Calculated properties

Compound  Space group  Theory  E_form [eV atom⁻¹]
orthorhombic NiPt₄Co₂Fe₃  Pmm2  MACE-MPA-0 (machine-learned potential)  -0.14